{"compound": "GeSiO4", "space_group": "Cm", "method": "GGA-PBE", "calculated electronic band gap [eV]": 4.13}